optB86b-vdW run on Mn3Fe3Ga2 [C2/m, No. 12] finished: net magnetic moment μ = 1.2 μB/atom